Computed values

[optB86b-vdW on r²SCAN geometries] Ta2C [P-3m1], W on Ta's site (remark: not checked against measurements): dissolution energy of W with elemental bulk W and Ta as reference states = 0.79 eV
[RPBE on r²SCAN geometries] hexagonal Ti5Si3 [P63/mcm, #193], Ta incorporated on the Si sublattice (remark: not checked against measurements): dissolution energy of Ta with elemental bulk Ta and Si as reference states = 3.46 eV
[RPBE on rescaled r²SCAN geometries] orthorhombic TiSi2 [Fddd, #70], one Br atom captured by the Si monovacancy, 5 Ti and 9 Si around the Br atom, energy to form the vacancy counted, Br2 gas as the Br source, removed Si placed in a pure Si reservoir (remark: not checked against measurements): energy of solution ΔE_sol (ZPE not included) = 2.07 eV, energy of solution corrected for zero-point vibrations using r2SCAN frequencies = 2.10 eV
[DFT (r2SCAN)] tetragonal WSi2 [I4/mmm, #139], Mo incorporated on the Si sublattice, element-rich limits at μ_i = μ_i(pure element) or where a vacancy formation energy reaches zero, other compounds neglected (remark: not checked against measurements; may not be converged with the cell's size): dissolution energy of Mo from bulk Mo (W-rich) = 3.16 eV, dissolution energy of Mo from bulk Mo (Si-rich) = 3.63 eV
[DD-PBE0 on r²SCAN geometries] an extra Ni atom in hydrogenated amorphous silicon nitride (SiN:H) with 20% H, charge +2, Fermi level at mid-gap, mean over cells' lowest sites (remark: not checked against measurements; the glass is a bond-switching model; the guest binds to a flaw of the glass in some cells): incorporation energy relative to an isolated Ni atom = -1.40 eV
[optB86b-vdW on r²SCAN geometries] cubic Al3Sc [Pm-3m, #221], Fe incorporated on the Al sublattice (remark: not checked against measurements): dissolution energy of Fe with elemental bulk Fe and Al as reference states = 0.43 eV
[HSE06 on r²SCAN geometries] Mo_i in amorphous AlN, q = +3, midgap Fermi level, mean over the most stable site in each supercell (remark: not checked against measurements; a learned potential made the glass): incorporation energy relative to an isolated Mo atom = -1.74 eV
[RPBE on r²SCAN geometries] cubic RuAl [Pm-3m, #221], Ni incorporated on the Ru sublattice, element-rich limits at μ_i = μ_i(pure element) or where a vacancy formation energy reaches zero, other compounds neglected (remark: not checked against measurements): dissolution energy of Ni from bulk Ni (Ru-rich) = -0.29 eV, dissolution energy of Ni from bulk Ni (Al-rich) = -1.56 eV
[r²SCAN+rVV10] amorphous phosphosilicate with a 1:8 phosphorus-to-silicon atom ratio (represented by Si32P4O74), one Kr atom, guest in the most stable position of one cell, its centre 2.78 Å from the nearest atom of the empty glass, nearest guest–host pair Kr–O at 2.93 Å (remark: not checked against measurements; the glass is a bond-switching model): solution energy (relative to the free gas, negative if bound) = 0.00 eV, zero-point energy correction to the solution energy = 0.01 eV
[r²SCAN+rVV10 on rescaled r²SCAN geometries] Zr [P63/mmc], interstitial O, most stable site, O next to 6 Zr, O taken from H2O with release of H2 (remark: the same calculation in r2SCAN missed its lab check on heats of solution): energy of solution ΔE_sol (ZPE not included) = -3.68 eV, energy of solution corrected for zero-point vibrations using r2SCAN frequencies = -3.91 eV
[PBEsol on r²SCAN geometries] hexagonal HfB2 [P6/mmm, #191], Cu incorporated on the Hf sublattice (remark: not checked against measurements; may not be converged with the cell's size): dissolution energy of Cu with elemental bulk Cu and Hf as reference states = 4.96 eV
[PBEsol on r²SCAN geometries] CoSi2 [Fm-3m], Ge on Si's site, rich limits set by the pure elements or spontaneous vacancies, ignoring other compounds (remark: not checked against measurements): dissolution energy of Ge from bulk Ge (Co-rich) = -0.12 eV, dissolution energy of Ge from bulk Ge (Si-rich) = 0.74 eV
[r²SCAN+rVV10 on rescaled r²SCAN geometries] OsAl [Pm-3m], N trapped at a vacancy of Al, N next to 2 Al and 3 Os, one Os atom moved from its own site to a site of Al, including the vacancy's formation, N taken from NH3 with release of H2, removed Al referred to the pure element (remark: not checked against measurements): energy of solution ΔE_sol (ZPE not included) = 4.42 eV, energy of solution corrected for zero-point vibrations using r2SCAN frequencies = 4.01 eV
[r²SCAN on r²SCAN+rVV10 geometries] amorphous SiOCN with 11% H (modelled as Si40O40N18C10H14), one CO2 molecule, at one cell's lowest site, centred 2.89 Å from the nearest atom of the undisturbed glass, closest contact O to H 2.57 Å (remark: not checked against measurements; the glass is a bond-switching model; for the intact gas, which may also react with the glass): solution energy (relative to the free gas, negative if bound) = -0.23 eV
[r²SCAN+rVV10] organosilicate glass (SiCOH) with one methyl group to each Si (modelled as Si22C22O33H66), one CH4 molecule, at one cell's lowest site, centred 2.48 Å from the nearest atom of the undisturbed glass, closest contact H to H 2.23 Å (remark: not checked against measurements; the glass is a bond-switching model): solution energy (relative to the free gas, negative if bound) = -0.22 eV, zero-point energy correction to the solution energy = 0.06 eV
[RPBE on r²SCAN geometries] cubic NbC [Fm-3m, #225], Al incorporated on the Nb sublattice (remark: not checked against measurements; the ideal crystal is unstable in this method): dissolution energy of Al with elemental bulk Al and Nb as reference states = 1.84 eV
[PBEsol on rescaled r²SCAN geometries] tetragonal CuAl2 [I4/mcm, #140], one O atom captured by the Al monovacancy, O coordinated by 3 Al, vacancy formation energy included, O referenced to gas-phase O2 and removed Al to elemental Al (remark: not checked against measurements): energy of solution ΔE_sol (ZPE not included) = -2.52 eV, energy of solution corrected for zero-point vibrations using r2SCAN frequencies = -2.49 eV
[RPBE on r²SCAN geometries] hexagonal WC [P-6m2, #187], Na in an interstitial position (remark: not checked against measurements): dissolution energy of Na, referenced to bulk Na = 11.70 eV
[rev-vdW-DF2 on r²SCAN+rVV10 geometries] SiN:H (Si-rich, amorphous, H content 13 at.%, model Si52N56H16), one H2O molecule, guest in the most stable position of one cell, its centre 2.38 Å from the nearest atom of the empty glass, nearest guest–host pair H–N at 2.06 Å (remark: not checked against measurements; the glass is a bond-switching model; for the intact gas, which may also react with the glass): solution energy (relative to the free gas, negative if bound) = -0.43 eV
[HSE06 on r²SCAN geometries] an extra Sc atom in amorphous Al2O3, charge 0, mean over cells' lowest sites (remark: not checked against measurements; a learned potential made the glass; charge or spin leaves the guest in some cells; an electronic state is unsure; the glass settled further in some cells): incorporation energy relative to an isolated Sc atom = -2.65 eV
[PBEsol on rescaled r²SCAN geometries] orthorhombic NiSi [Pnma, #62], one Cl atom captured by the Si monovacancy, chlorine absorbed from gaseous Cl2 at a site bordered by 6 Ni, counting the cost of creating the vacancy by moving one Si to its elemental phase (remark: not checked against measurements): energy of solution ΔE_sol (ZPE not included) = 2.58 eV, energy of solution corrected for zero-point vibrations using r2SCAN frequencies = 2.60 eV
[r²SCAN+rVV10 on r²SCAN geometries] interstitial Co atom in fluorinated silicate glass (SiOF) containing 7% F, q = +2, midgap Fermi level, mean over the most stable site in each supercell (remark: not checked against measurements; the glass is a bond-switching model): dissolution energy relative to bulk Co = 3.99 eV, incorporation energy relative to an isolated Co atom = -0.90 eV
[PBEsol on r²SCAN geometries] In_i in amorphous Si3N4, q = +3, midgap Fermi level, mean over the most stable site in each supercell (remark: not checked against measurements; a learned potential made the glass; the guest binds to a flaw of the glass in some cells): dissolution energy relative to bulk In = 3.62 eV, incorporation energy relative to an isolated In atom = 0.90 eV
[RPBE on rescaled r²SCAN geometries] CoAl [Pm-3m], S trapped at a vacancy of Al, S next to 8 Co and 6 Al, including the vacancy's formation, S taken from S2 gas, removed Al referred to the pure element (remark: not checked against measurements; run without spin, though r2SCAN would give the crystal moments): energy of solution ΔE_sol (ZPE not included) = 2.51 eV, energy of solution corrected for zero-point vibrations using r2SCAN frequencies = 2.53 eV
[PBEsol on r²SCAN geometries] W_i in amorphous Ni50Ta50, atom relaxed after insertion at the largest voids, unweighted mean over sites (remark: not checked against measurements; a learned potential made the glass): dissolution energy relative to bulk W = 1.22 eV, solution energy at the saddle point of the lowest-barrier hop, relative to bulk W = 2.67 eV
[PBE0-D3(BJ) on r²SCAN+rVV10 geometries] OSG (SiCOH) with two methyl groups per three Si atoms (modeled as Si27C18O45H54), one NO molecule, guest in the most stable position of one cell, its centre 2.6 Å from the nearest atom of the empty glass, nearest guest–host pair O–H at 2.54 Å (remark: not checked against measurements; the glass is a bond-switching model; the search can miss sites where the gas takes an electron or reacts): solution energy (relative to the free gas, negative if bound) = -0.18 eV
[PBE0-D3(BJ) on r²SCAN+rVV10 geometries] amorphous Al3O3N network, one H2 molecule, guest in the most stable position of one cell, its centre 2.54 Å from the nearest atom of the empty glass, nearest guest–host pair H–O at 2.24 Å (remark: not checked against measurements; a learned potential made the glass; for the intact gas, which may also react with the glass): solution energy (relative to the free gas, negative if bound) = -0.02 eV
[RPBE on r²SCAN geometries] Nb2N [P-31m], Si on Nb's site, rich limits set by the pure elements or spontaneous vacancies, ignoring other compounds (remark: not checked against measurements): dissolution energy of Si from bulk Si (Nb-rich) = 2.53 eV, dissolution energy of Si from bulk Si (N-rich) = 1.31 eV
[DD-PBE0 on r²SCAN geometries] Mo_i in amorphous HfAl2O5, q = +3, midgap Fermi level, mean over the most stable site in each supercell (remark: not checked against measurements; a learned potential made the glass; the glass settled further in some cells): incorporation energy relative to an isolated Mo atom = -4.20 eV
[PBEsol on r²SCAN geometries] Tl dissolved interstitially in low-k organosilicate glass (SiCOH) with two CH3 groups for every three Si, q = +1, midgap Fermi level, mean over the most stable site in each supercell (remark: not checked against measurements; the glass is a bond-switching model): dissolution energy relative to bulk Tl = 0.51 eV, incorporation energy relative to an isolated Tl atom = -1.88 eV
[r²SCAN+rVV10 on rescaled r²SCAN geometries] hexagonal Ru [P63/mmc, #194], F bound to a monovacancy, relative to the vacancy-free host, F adjacent to 3 Ru, HF as F source and H2 as by-product (remark: not checked against measurements): energy of solution ΔE_sol (ZPE not included) = 4.53 eV, energy of solution corrected for zero-point vibrations using r2SCAN frequencies = 4.47 eV
[r²SCAN+rVV10 on r²SCAN geometries] an extra Ca atom in hydrogenated amorphous silicon carbonitride (SiCN:H) with 39% H, charge +1, Fermi level at mid-gap, mean over cells' lowest sites (remark: not checked against measurements; the glass is a bond-switching model; charge or spin leaves the guest in some cells; the glass settled further in some cells): dissolution energy relative to bulk Ca = -0.05 eV, incorporation energy relative to an isolated Ca atom = -2.28 eV